{"compound": "USbTe", "space_group": "P4/nmm", "system": "(001) surface, ending in Te over U", "method": "r2SCAN+rVV10", "vacuum work function [eV]": 4.78}
{"compound": "Y2Ru2O7 pyrochlore", "system": "(110) face, a half-occupied layer of O termination above a half-occupied layer of YRu, a half-occupied layer of O and YRuO3", "method": "r²SCAN", "vacuum work function [eV]": 4.28}
{"compound": "La2ZnAl", "space_group": "P4/mmm", "system": "(001) surface, ending in La over Al", "method": "r²SCAN", "vacuum work function [eV]": 3.10}
{"compound": "Ta3B4", "space_group": "Immm", "system": "(011) face, Ta termination above Ta and Ta", "method": "r²SCAN", "vacuum work function [eV]": 4.33}
{"compound": "CaCr2Al20", "space_group": "Fd-3m", "system": "(110) face, 2 Al termination above 2 Al (out of 5 Al) and CaCrAl5", "method": "r²SCAN", "vacuum work function [eV]": 4.10}
{"compound": "Cr4Al13Si4", "space_group": "F-43m", "system": "(100) face, 5 Al termination above Al", "method": "r²SCAN", "vacuum work function [eV]": 4.24}
{"compound": "PdRhO2", "space_group": "R-3m", "system": "(10-11) surface, ending in half a plane of Rh over O", "method": "r²SCAN", "vacuum work function [eV]": 4.82}
{"compound": "MoP4", "space_group": "C2/c", "system": "(110) face, a half-occupied layer of P termination above P", "method": "r²SCAN", "vacuum work function [eV]": 5.24}
{"compound": "Fe6AlGe", "space_group": "P4/mmm", "system": "(001) face, 2 Fe termination above FeAl", "method": "r²SCAN", "vacuum work function [eV]": 4.60}
{"compound": "Lu2Cr2C3", "space_group": "C2/m", "system": "(001) face, Lu termination above C", "method": "r²SCAN", "vacuum work function [eV]": 2.98}
{"compound": "CaIr2P2", "space_group": "P3221", "system": "(0001) face, a half-occupied layer of CaIr termination above P", "method": "r²SCAN", "vacuum work function [eV]": 4.40}
{"compound": "AlIrO4", "space_group": "Cmmm", "system": "(110) face, a half-occupied layer of O termination above Al", "method": "r²SCAN", "vacuum work function [eV]": 6.87}
{"compound": "Ni3Pt", "space_group": "Pmmm", "system": "(010) surface, ending in 2 Ni over NiPt", "method": "r²SCAN", "vacuum work function [eV]": 4.85}
{"compound": "GdNiZn", "space_group": "P-62m", "system": "(10-10) surface, ending in Gd over Ni", "method": "r²SCAN", "vacuum work function [eV]": 2.98}
{"compound": "Ta3Al2C", "space_group": "P4132", "system": "(100) face, a half-occupied layer of TaC termination above Al", "method": "r²SCAN", "vacuum work function [eV]": 4.03}
{"compound": "Tb2Rh3Sn5", "space_group": "Cmc21", "system": "(010) face, a half-occupied layer of Tb termination above Sn", "method": "r²SCAN", "vacuum work function [eV]": 3.21}
{"compound": "ZrCoIrIn", "space_group": "F-43m", "system": "(111) face, a half-occupied layer of Co termination above Zr", "method": "r²SCAN", "vacuum work function [eV]": 3.58}
{"compound": "ordered Sn0.25Ge0.75Te", "space_group": "Pmmm", "system": "(001) face, a half-occupied layer of GeTe termination above GeTe and SnTe", "method": "r2SCAN+rVV10", "vacuum work function [eV]": 4.17}
{"compound": "TmCoGa5", "space_group": "P4/mmm", "system": "(001) surface, ending in 2 Ga over Co", "method": "r²SCAN", "vacuum work function [eV]": 4.20}
{"compound": "MnNi4", "space_group": "I4/m", "system": "(110) face, a half-occupied layer of Mn termination above Ni", "method": "r²SCAN", "vacuum work function [eV]": 3.97}
{"compound": "Sc5SeS5", "space_group": "C2/m", "system": "(010) face, Sc5SeS5 termination above Sc5SeS5", "method": "r²SCAN", "vacuum work function [eV]": 3.15}
{"compound": "Yb2MnS4", "space_group": "Fd-3m", "system": "(110) face, YbMnS2 termination above YbS2", "method": "r²SCAN", "vacuum work function [eV]": 5.48}
{"compound": "BaAuSn3", "space_group": "I4mm", "system": "(101) face, a half-occupied layer of Ba termination above Sn and Au", "method": "r²SCAN", "vacuum work function [eV]": 2.82}
{"compound": "Li2TaO3", "space_group": "Immm", "system": "(001) face, Li termination above O", "method": "r²SCAN", "vacuum work function [eV]": 2.30}
{"compound": "Pd2Ag", "space_group": "I4/mmm", "system": "(101) face, a half-occupied layer of Ag termination above Pd", "method": "r²SCAN", "vacuum work function [eV]": 4.70}
{"compound": "Sr3Ag2", "space_group": "R-3", "system": "(0001) face, 3 Sr termination above 3 Ag", "method": "r²SCAN", "vacuum work function [eV]": 2.64}
{"compound": "RhCuGa2", "space_group": "Cmme", "system": "(001) face, a half-occupied layer of Ga termination above Rh", "method": "r²SCAN", "vacuum work function [eV]": 4.58}
{"compound": "CoPt7", "space_group": "Fm-3m", "system": "(100) face, CoPt3 termination above 4 Pt", "method": "r²SCAN", "vacuum work function [eV]": 5.44}
{"compound": "UOSe", "space_group": "P4/nmm", "system": "(001) face, Se termination above U", "method": "r²SCAN", "vacuum work function [eV]": 5.60}
{"compound": "SiB3", "space_group": "Imma", "system": "(011) surface, ending in 2 B over SiB3", "method": "r²SCAN", "vacuum work function [eV]": 5.64}
{"compound": "Sn3BiAs4", "space_group": "Cmmm", "system": "(010) face, SnBiAs2 termination above Sn2As2", "method": "r2SCAN+rVV10", "vacuum work function [eV]": 4.33}
{"compound": "HoCo2Ge2", "space_group": "I4/mmm", "system": "(001) face, Ho termination above Ge", "method": "r²SCAN", "vacuum work function [eV]": 2.75}